First-principles data

[r²SCAN+rVV10+SOC] CsSnS₃ (cesium tin sulfide) (P-1), (110) facet, 14.4 Å thin film: ionization energy = 5.42 eV
[rVV10] SnZrO₃ (tin zirconium oxide) (R-3), free-standing 2D crystal, 2L: ionization energy = 5.17 eV
[DFT (LDA)] SnPtO₄ (tin platinum oxide) (I4₁md), (110) facet, 9.3 Å thin film: ionization energy = 6.93 eV
[r²SCAN+rVV10] Mg₂CoBr₆ (magnesium cobalt bromide) (P-31m), free-standing 2D crystal, 2L: ionization energy = 6.91 eV
[HSE06+D3] HfSnS4 (P21/m), sheet, 1 layer: ionization energy = 7.20 eV
[PBEsol+D3(BJ)] ordered AlP₀.₅As₀.₅ (P-6m2), (11-20) facet, 9.1 Å thin film: ionization energy = 5.17 eV
[DFT (r2SCAN)] ordered Si₀.₅Ge₀.₅ (Pnnm), (010) facet, H-capped slab of thickness 11.8 Å: ionization energy = 4.61 eV
[HSEsol] Fr5Br4I (Immm), (100) surface, 7.9 Å film: ionization energy = 5.76 eV
[r²SCAN+rVV10] NiAs-type BaO, (11-20) facet, 3.7 Å thin film: ionization energy = 2.06 eV; vs experiment: BaO (Fm-3m): ionisation energy = 5 eV (photoemission threshold)
[DFT-PBEsol] CaZnSbH (R3m), (11-20) facet, 4.3 Å thin film: ionization energy = 4.45 eV
[DFT (r2SCAN)] ordered InP₀.₅Sb₀.₅, (110)-oriented film, about 9 Å thick, with nitrogen in place of the outermost phosphorus: ionization energy = 4.84 eV
[HISS+SOC] PbSe2 (I4/mcm), (100) surface, 6.4 Å film: ionization energy = 5.39 eV